Within optPBE-vdW, CaC2N2Se2 (space group C2/c) (+1.2% uniaxial strain along [010]) is found to have an energy relative to the unstrained structure of 0.256 meV per atom and a uniaxial stress (tension positive) of 0.385 GPa.
Within DFT-PBEsol, SC16 gallium(III) arsenide (+1% [001] uniaxial strain) is found to have an energy relative to the unstrained structure of 0.622 meV per atom and a uniaxial stress (tension positive) of 1.020 GPa.
Within DFT (LDA), zinc-blende ZnSe (space group F-43m) (+3% uniaxial strain along [001]) is found to have an energy relative to the unstrained structure of 3.287 meV per atom and a uniaxial stress (tension positive) of 1.684 GPa.
Within DFT-PBEsol, Ga2Al2As3Sb (space group Cmm2) (+3% uniaxial strain along [010]) is found to have an energy relative to the unstrained structure of 6.300 meV per atom and a uniaxial stress (tension positive) of 2.737 GPa.
SrSnO3 (space group Imma) (+4.5% shear strain between [001] and [100]) was studied in MS-B86bl, where its energy relative to the unstrained structure equals 4.893 meV per atom and its shear stress equals 2.628 GPa.
Within MACE-MPA-0 (machine-learned potential), V2MoO8 (space group Cmm2) (-0.75% [010] uniaxial strain) is found to have an energy relative to the unstrained structure of 0.431 meV per atom and a uniaxial stress (tension positive) of -1.281 GPa.
AlB2N3 (space group P3m1) (+0.5% uniaxial strain along [11-20]) was studied in optPBE-vdW, where its energy relative to the unstrained structure equals 0.243 meV per atom and its uniaxial stress (tension positive) equals 2.276 GPa.
Within DFT-HSE06, Si2GeSn (space group Fmm2) (+1.5% [001] uniaxial strain) (remark: doubtful: the k-mesh, or the interpolation on it, may be too coarse) is found to have an energy relative to the unstrained structure of 2.138 meV per atom and a uniaxial stress (tension positive) of 1.915 GPa.